DFT results

When YNbO4 (C2/c) is measured, the optical gap is 4.4 eV (luminescence excitation spectrum). Calculations on yttrium niobate (space group P-4m2, no. 115) with PBE yield a computed energy band gap of 1.61 eV. Calculations on GeLi8O8Si (space group Amm2, no. 38) (under uniaxial strain of -1.6% in the [010] direction) with PBE yield a computed energy band gap of 4.73 eV.